compound; space group; system; theory; result
MoRh4; I4/mmm, tetragonal; -; r2SCAN; "mean density of states in a window of roughly ±0.4 eV centred on EF 1.078 states/eV per atom; G_Hill 145.2 GPa; aggregate Young's modulus Y (VRH) 370.7 GPa; single-crystal elastic constant C11 504.8 GPa; single-crystal elastic constant C12 119.9 GPa; single-crystal elastic constant C13 198.6 GPa"
AlB2-type TiB2; -; Nb_Ti center, 12.5% Nb substitution; r2SCAN; mean density of states in a window of roughly ±0.4 eV centred on EF 0.169 states/eV per atom
Ni4AuAl3; P4/mmm, tetragonal; -; SG4; mean density of states in a window of roughly ±0.4 eV centred on EF 0.481 states/eV per atom
Ca2RuIrSn4; Amm2, orthorhombic; Sr_Ca center (next to 3 Ir and 10 Sn), 1 in every 8 substituted; r2SCAN+SOC; mean density of states in a window of roughly ±0.4 eV centred on EF 0.437 states/eV per atom
InSn3Se4; P4/mmm, tetragonal; neutral V_Se center (next to 4 In and 2 Sn), simulation box of 32 atoms; HSE06; mean density of states in a window of roughly ±0.4 eV centred on EF 0.171 states/eV per atom
Pd14CuBi; Amm2, orthorhombic; -; r2SCAN+SOC; mean density of states in a window of roughly ±0.4 eV centred on EF 1.276 states/eV per atom
Au2InSn3; P-6m2, hexagonal; -; rMS-RPBEl; mean density of states in a window of roughly ±0.4 eV centred on EF 0.442 states/eV per atom
hexagonal Cr2N; -; Al_Cr center, 1 in every 18 substituted; r2SCAN; mean density of states in a window of roughly ±0.4 eV centred on EF 0.967 states/eV per atom
LaRu2SiAs; I4mm, tetragonal; neutral V_As center, simulation box of 25 atoms; r2SCAN; mean density of states in a window of roughly ±0.4 eV centred on EF 0.561 states/eV per atom
TaSn2; P3212, trigonal; -; r2SCAN; mean density of states in a window of roughly ±0.4 eV centred on EF 0.403 states/eV per atom
Sr3CaFe4O12; P4/mmm; neutral Sr vacancy (site 2 of 3), 40-atom cell; HSE06; "mean density of states in a window of roughly ±0.4 eV centred on EF 0.086 states/eV per atom; spin polarization near EF 62.47 %; largest on-site spin moment 3.479 Bohr magnetons"
CrIr2Rh; I-4m2, tetragonal; neutral V_Rh center, simulation box of 32 atoms; LDA; "mean density of states in a window of roughly ±0.4 eV centred on EF 1.068 states/eV per atom; spin polarization near EF 13.10 %; total magnetic moment per cell 8.074 Bohr magnetons; largest on-site spin moment 1.077 Bohr magnetons"